hexagonal intermetallic CaMgAl (space group #189); PET-OMat-S (machine-learned potential); bulk modulus: 36 GPa